Computed values

Σ41 (338)[1-10] symmetric tilt grain boundary in bcc W by r²SCAN -> minimum W-W internuclear distance 2.51 Å